DFT results

- TiBr₄* on N/Ti-terminated TiN(100): rev-vdW-DF2 shortest bond from adsorbate Ti to surface N 1.96 Å, shortest bond from adsorbate Ti to surface Ti 3.04 Å, shortest bond from adsorbate Br to surface Ti 2.67 Å, Ti-Br bond length within the adsorbate 2.54 Å